Simulation summary

(010) facet of YF₃, top Y atom (originally bonded to 8 F) carrying 1 NMe2 (the surface has 1 F fewer), 1.66 nm² cell by r²SCAN+rVV10 => Bader charge of the Y atom 2.38 e, Q_Bader(ligands, total) -0.66 e, outward displacement of the Y atom 0.04 Å, minimum bond length of the Y atom to the surface 2.24 Å, no. of Y-surface bonds left 7
zinc-blende InP [F-43m], Y on In's site by r²SCAN+rVV10 => Q_Bader(Y), q = 0 1.85 e
cubic Sc₂O₃, Y substitutional on Sc, on the 24d site with 6 O neighbours at a mean 2.12 Å by r2SCAN => Q_Bader(Y), q = 0 2.19 e
zircon (ZrSiO₄), Y substitutional on Si by r2SCAN (remark: this charge state isn't settled) => Q_Bader(Y), q = +3 2.15 e, Q_Bader(Y), q = +2 2.17 e, Q_Bader(Y), q = -1 2.18 e